{"formula": "HfO2 (amorphous, 6.7 surface F per nm²)", "case": "surface Hf atom (bonded to 6 O, and to O of the adsorbate; 3.8 Å below the adsorbate-free surface's top heavy atom) beside reacted MoO2Cl2 (split into ClMoO2 (on Hf and O) and Cl (on Hf)), adsorption density 0.84 nm⁻²", "xc": "PBEsol ΔSCF on r2SCAN+rVV10 geometries", "remark": "its lab check passed, but had no case like this; one small patch, and a learned potential made the glass; the surface is metastable, as it has a lower form; other products may be lower; less sure for a transition metal in a compound", "Hf 4f7/2 core-level shift with respect to the substrate line [eV]": 0.21}